## MgPt2In (space group Cmcm)
PBEsol results
lowest optical phonon at the zone centre (negative if imaginary): 49.82 cm⁻¹
electron-phonon coupling constant λ: 0.225
electrons' mean free path at 300 K: 24.07 nm

## NbNi$_5$ (space group P$\bar{6}$2m, hexagonal)
HSE06 results
density of states within about 0.2 eV of the Fermi level: 0.569 states/eV per atom
shear modulus (Hill average): 74.17 GPa
Young's modulus (Hill average): 200.4 GPa
elastic constant C11: 322.5 GPa
elastic constant C12: 196.6 GPa
elastic constant C13: 145.9 GPa

## W$_2$C (ditungsten carbide) (space group P$\bar{3}$1m, trigonal)
HSE12s results
volume: 12.3 Å³ per atom

## Rb$_2$GeSeTe (space group P2$_1$/m, monoclinic)
HSE06 results
calculated smallest direct gap: 1.744 eV

## BaSbAs (space group Amm2), at 1.5 GPa
PBEsol results
volume: 30.1 Å³ per atom

## PdAuCuSn (space group P$\bar{1}$, triclinic)
SG4 results
volume: 15.9 Å³ per atom

## ScZr$_2$AgCu$_2$Al$_3$ (space group Amm2, orthorhombic)
AM05 results
volume: 17.0 Å³ per atom

## NaYS2 (space group R3m)
r2SCAN results
lattice constant a: 3.941 Å
lattice constant c: 20.68 Å
density: 3.152 g/cm³
mean distance to the nearest neighbour: 2.787 Å

## NaBC (space group P6$_3$/mmc, hexagonal), ε$_{biax}$ = +3% in the (0001) plane, all other strains zero
r2SCAN+D3(BJ)-ATM results
energy relative to the unstrained cell: 28.70 meV/atom
mean in-plane stress, positive in tension: 15.32 GPa

## Sr6Te3S2Se (space group C2)
r2SCAN results
formation energy: -2.20 eV per atom

## AgHg2AlTe4 (space group I-42m), at 3 GPa
evGW0@r2SCAN results
calculated smallest direct gap: 1.146 eV

## FeAlGe (space group P4/nmm), +6.75% shear strain between [110] and [001]
PET-OMat-S (machine-learned potential) results
remark: without LO-TO splitting
highest zone-center phonon: 341 cm⁻¹

## CaNiZnAl$_2$ (space group I4mm, tetragonal)
r2SCAN results
elastic constant C33: 115.3 GPa
elastic constant C44: 41.84 GPa
Poisson's ratio (Hill average): 0.305
longitudinal speed of sound in a polycrystal: 5.514 km/s
transverse speed of sound in a polycrystal: 2.919 km/s
elastic Debye temperature: 371.4 K

## ZnAgIn (space group P4/nmm)
r2SCAN results
volume: 18.8 Å³ per atom

## ZrTiFeAl$_3$ (space group R3m, rhombohedral)
PET-OMat-S (machine-learned potential) results
highest zone-centre vibration of the computed cell: 481.9 cm⁻¹
energy of mixing from Zr2FeAl3 and Ti2FeAl3 in the R-3m structure: 5.360 meV/atom

## Sr$_2$Cu$_2$Zn (space group Immm, orthorhombic)
rSCAN results
density of states within about 0.2 eV of the Fermi level: 0.479 states/eV per atom